DFT results

Ag2GeS2Te (Cmc21) by HSE06 -> density 5.202 g/cm³, mean distance to the nearest neighbour 2.386 Å, lattice constant a 12.10 Å, lattice constant b 7.297 Å, lattice constant c 6.942 Å, mean distance from Te to its 4 nearest neighbours 2.739 Å
lanthanum bismuth sulfide (La3Bi2S) (Immm, orthorhombic) by PBEsol -> volume 32 Å³/atom
Ba2ZnTe2F2 (P-4m2, tetragonal) by HSE06 -> calculated band gap 2.4 eV
Y2C electride (R-3m, rhombohedral), (0001)-plane biaxial strain: +1.6%, cell clamped out of plane by LDA -> density of states within about 0.2 eV of the Fermi level 0.970 states/eV per atom, mean Fermi velocity 2.225 10⁵ m/s, energy relative to the unstrained cell 7.110 meV/atom, mean in-plane stress, positive in tension 3.154 GPa
potassium copper gold oxide (K2CuAuO4) (Amm2, orthorhombic), in the Rb2CuAuO4 lattice by HSE06 -> calculated smallest direct gap 2.736 eV
Nb3Zn2In (P4/mmm), on the lattice of Hf3Zn2In by r²SCAN -> density of states within about 0.2 eV of the Fermi level 0.514 states/eV per atom
CaMgPH (R-3m, rhombohedral) by PBEsol (remark: without LO-TO splitting) -> highest zone-center phonon 1125 cm-1
BaCaAuAg (Amm2) by r²SCAN -> electron-phonon coupling constant λ 0.337, electrons' mean free path at 300 K 7.504 nm